Computed values

Task: estimate the ωB97X-D3(BJ) result for the gas-phase protolysis TiCp(OH)Cl2 + H2O → TiCp(OH)2Cl + HCl.
Answer: entropy of activation at 298 K with respect to the free reactants (singlet channel, 1 bar standard state) -168.3 J/(mol K) and ΔZPVE from the separated reactants to the singlet TS 3.7 kJ/mol

Task: estimate the ωB97X-D3(BJ) result for the metathesis reaction Si(OCH$_3$)$_4$ + Zn(C$_2$H$_5$)$_2$ → Si(CH$_2$CH$_3$)(OCH$_3$)$_3$ + Zn(C$_2$H$_5$)(CH$_3$O) in the gas phase.
Answer: entropy of activation at 298 K with respect to the free reactants (singlet channel, 1 bar standard state) -231.3 J/(mol K) and ΔZPVE from the separated reactants to the singlet TS 7.0 kJ/mol

Q: What does ωB97X-D3(BJ) (ωB97X-V for some structures) give for the gas-phase insertion W(CH3)6 + SiF2 → W(SiF2CH3)(CH3)5?
A: The entropy of activation at 298 K with respect to the free reactants (singlet channel, 1 bar standard state) is -173.1 J/(mol K) and the ΔZPVE from the separated reactants to the singlet TS is 3.4 kJ/mol.

Task: estimate the ωB97X-D3(BJ) result for the addition reaction Mo((CH$_3$)$_3$CN)2(N(CH$_3$)$_2$)2 + N$_2$H$_4$ → Mo((CH$_3$)$_3$CNH)((CH$_3$)$_3$CN)(N(CH$_3$)$_2$)2(NH$_2$NH) in the gas phase.
Answer: entropy of activation at 298 K with respect to the free reactants (singlet channel, 1 bar standard state) -200.7 J/(mol K) and ΔZPVE from the separated reactants to the singlet TS -5.2 kJ/mol

Q: What does ωB97X-D3(BJ) give for the gas-phase reaction Ru(acac)2(CO) + cyclo[NHSiH2NHSiH2] → RuH(cyclo[NSiH2NHSiH2])(acac)2(CO) (second reactant: a molecular model of a silazane ring of two Si; surface modeled: silicon nitride; acac: acetylacetonate) (remark: a structure keeps a stray imaginary mode)?
A: The entropy of activation at 298 K with respect to the free reactants (singlet channel, 1 bar standard state) is -182.9 J/(mol K) and the ΔZPVE from the separated reactants to the singlet TS is -3.1 kJ/mol.

Task: estimate the ωB97X-D3(BJ) result for the gas-phase addition of HBr to WOCl$_4$ to form W(OH)BrCl$_4$.
Answer: entropy of activation at 298 K with respect to the free reactants (singlet channel, 1 bar standard state) -144.0 J/(mol K) and ΔZPVE from the separated reactants to the singlet TS -1.1 kJ/mol

Task: estimate the ωB97X-D3(BJ) result for the gas-phase reaction SiCl$_2$(CH$_3$)(N(CH$_3$)$_2$) + HCl → SiCl$_3$N(CH$_3$)$_2$ + CH$_4$.
Answer: entropy of activation at 298 K with respect to the free reactants (singlet channel, 1 bar standard state) -159.1 J/(mol K) and ΔZPVE from the separated reactants to the singlet TS 5.1 kJ/mol

Q: What does ωB97X-D3(BJ) give for the gas-phase protolysis Ru(EtCp)(dmpd) + HI → Ru(dmpd)I + EtCpH (EtCpH: 1-ethylcyclopentadiene, dmpd: 2,4-dimethylpentadienyl) (remark: a structure keeps a stray imaginary mode)?
A: The entropy of activation at 298 K with respect to the free reactants (singlet channel, 1 bar standard state) is -140.7 J/(mol K) and the ΔZPVE from the separated reactants to the singlet TS is -2.5 kJ/mol.

Q: What does ωB97X-D3(BJ) give for gas-phase silyl group transfer between HfI$_4$ and SiH$_2$Cl$_2$ producing Hf(SiHCl$_2$)I$_3$ and HI?
A: The entropy of activation at 298 K with respect to the free reactants (singlet channel, 1 bar standard state) is -157.5 J/(mol K) and the ΔZPVE from the separated reactants to the singlet TS is -6.5 kJ/mol.

Q: What does ωB97X-D3(BJ) give for the homogeneous gas reaction Nb(CH$_3$)$_3$Cl$_2$ + SiF$_2$ → Nb(SiF$_2$CH$_3$)(CH$_3$)$_2$Cl$_2$ (bond insertion)?
A: The entropy of activation at 298 K with respect to the free reactants (singlet channel, 1 bar standard state) is -140.6 J/(mol K) and the ΔZPVE from the separated reactants to the singlet TS is 2.5 kJ/mol.